DFT results

Calculations on BeZn<sub>4</sub>SeTe<sub>4</sub> (space group R3m) with OFR2 (remark: doubtful: it includes the strain energy of another functional's geometry) yield a formation energy from the elements of -0.51 eV per atom.
With PBEsol+DMFT, we obtain for Hf<sub>2</sub>NiSn<sub>3</sub> intermetallic (space group R-3m) a largest persistent d-electron local moment in the paramagnet of 0.050 μB, a maximum equal-time d-shell moment of 0.941 μB and a quasiparticle mass enhancement factor m*/m<sub>b</sub> of 1.057.
With DFT-r2SCAN, we obtain for CdHg<sub>3</sub>STe<sub>3</sub> (space group Amm2) (+0.8% (001) biaxial strain) a unit-cell parameter a of 4.561 Å, a unit-cell edge length b of 9.142 Å, a cell parameter along the c axis of 12.67 Å, a mass density of 7.098 g/cm3, a ⟨d<sub>NN</sub>⟩ of 2.712 Å and a shortest S nearest-neighbour distance of 2.623 Å.
With PBEsol+DMFT, we obtain for titanium magnesium nitride (Ti<sub>3</sub>MgN<sub>2</sub>) (space group P6<sub>3</sub>/mmc) a calculated electronic band gap of 0.00 eV.
Calculations on NaInSnF6 (space group P312) with HISS (remark: without LO-TO splitting) yield a top zone-centre optical mode of 580 cm-1.
With PET-OMAD-S (machine-learned potential), we obtain for strontium tin silver nitride (Sr<sub>2</sub>SnAgN) (space group P4/mmm) a single-crystal elastic constant C44 of 27.66 GPa, an isotropic Poisson ratio (VRH) of 0.262, a polycrystalline longitudinal sound velocity of 3.924 km/s, an aggregate shear-wave velocity V<sub>S</sub> of 2.228 km/s and an elastic Debye temperature θ<sub>D</sub> of 255.3 K.
Calculations on tristrontium tungstate (space group C2/m) with r²SCAN+D3(BJ)-ATM yield an average electron effective mass of 0.99 m0.
Calculations on Sr<sub>2</sub>AgZn intermetallic (space group P4/mmm) with DFT-HSE06 yield an electronic density of states near the Fermi level (within about 0.2 eV) of 0.641 states/eV per atom.
With SG4, we obtain for ordered AlAs<sub>0.4</sub>Sb<sub>0.6</sub> (space group R3m) an average electron effective mass of 0.13 m0.
With DFT-PBEsol, we obtain for Y<sub>2</sub>MnCo<sub>2</sub> intermetallic (space group Immm) an electronic density of states near the Fermi level (within about 0.2 eV) of 1.126 states/eV per atom, a spin polarization P close to the Fermi level of -24.57 %, a G<sub>H</sub> of 28.89 GPa, an isotropic Young's modulus in the Voigt–Reuss–Hill (VRH) scheme of 78.82 GPa, a highest spin magnetic moment among all atomic sites of 2.376 μB and an isotropic Poisson ratio (VRH) of 0.364.
Calculations on Al2In2SnO8 (space group C2/m) with DFT-PBEsol yield a static k value of 9.0.
Calculations on MgCu<sub>2</sub>GeSeTe<sub>3</sub> (space group Cm) (in the unit cell of MgCu<sub>2</sub>SiSeTe<sub>3</sub>) with DFT-PBEsol yield a frequency of the lowest Γ-point optical mode (negative values denote imaginary frequencies) of 37.91 cm-1.